DFT results

With r2SCAN+rVV10, we obtain for InBi6GdGe4Te15 (space group P3) (remark: the magnetic order is undecided) a largest atom-resolved magnetic moment of 7.05 μB, a magnetic polarization J of 0.09 T and an E(lowest non-FM order) − E(FM) of 0.0 meV per magnetic atom.

Calculations on HfTi2 (space group P6/mmm) with r²SCAN yield a largest atom-resolved magnetic moment of 0.71 μB, a magnetic polarization J of 0.00 T, a modulus of the electron spin polarization P(EF) of 0.00 % and an E(lowest non-FM order) − E(FM) of -16 meV per magnetic atom.